[r2SCANh] rhombohedral CrS2Tl in R-3m: calculated Eg = 0.43 eV